Simulation summary

compound; space group; case; functional; remark; result
Nb5Ta2Ti; I4/mmm; -; DFT (PBEsol); -; density of states within about 0.4 eV of the Fermi level 1.490 states/eV per atom
Al8AsP3Sb4; C2; -; HSE06 hybrid DFT; -; "density 3.643 g/cm³; mean distance to the nearest neighbour 2.460 Å; lattice constant a 8.268 Å; lattice constant b 11.61 Å; lattice constant c 8.269 Å; β of the conventional cell 90.00 °"
silver tetracyanoborate; P-43m; chlorine atom occupying a carbon lattice site (Cl_C), 6.25% Cl; TASK; -; "net spin moment of the cell 1 μB; largest spin moment on one atom 1.141 μB"
Fe6Ti7; R-3m; -; DFT (PBEsol); -; "density of states within about 0.4 eV of the Fermi level 1.094 states/eV per atom; spin polarisation near the Fermi level -2.37 %; largest spin moment on one atom 1.268 μB"
OsSbS; P21/c; -; HSE06 hybrid DFT; -; volume 18.3 Å³ per atom
Ga2Zn3Ag3(010) surface; C2/m; 8.5 Å film; r2SCAN meta-GGA; -; surface energy 0.87 J/m²
V2TiBaO8; P-3m1; bromine atom occupying an oxygen lattice site (Br_O) (1-fold site), 1 in 24; DFT (PBEsol); doubtful: the cell isn't fully relaxed; "calculated widest gap near the Fermi level 2.312 eV; calculated gap between filled and empty levels 0.000 eV"
ScZrRuGa; P4mm; Ti substituting for Sc, 1 in 8; BEEF-vdW; -; density of states within about 0.4 eV of the Fermi level 0.498 states/eV per atom
GaIr4La2Si3; C222; gadolinium atom occupying a lanthanum lattice site (Gd_La), 1 in 6; HSE06 hybrid DFT; -; substitution energy -0.02 eV
lanthanum titanium trioxide; R-3c; fluorine atom occupying an oxygen lattice site (F_O), 1 in 18; r2SCAN meta-GGA; -; substitution energy 1.26 eV
Zn2Ag2Ca(100) surface; I4/mmm; 4.2 Å film; r2SCAN meta-GGA; doubtful; density of states within about 0.2 eV of the Fermi level 0.455 states/eV per atom
IrFe3Sc2; R-3m; nickel atom occupying an iron lattice site (Ni_Fe), 1 in 12; optB88-vdW; doubtful: it includes the strain energy of another functional's geometry; substitution energy -0.20 eV
AlPd2ScSr; I-4m2; -; r2SCAN meta-GGA; -; volume 21.8 Å³ per atom
Sc2ZrZn; P4/mmm; -; WC; doubtful; mean Fermi velocity 2.243 10⁵ m/s
Zn2HgS2Se; R3m; neutral sulfur-site vacancy (V_S) (next to 1 Hg and 3 Zn), 24-atom cell; r2SCAN meta-GGA; -; "calculated widest gap near the Fermi level 0.739 eV; calculated gap between filled and empty levels 0.739 eV"
GaInYLa(110) surface; P4mm; 10.4 Å film; r2SCAN meta-GGA; -; "mean distance to the nearest neighbour 3.159 Å; distance between the film's outermost nuclei 8.192 Å; shortest distance between two atoms 3.058 Å"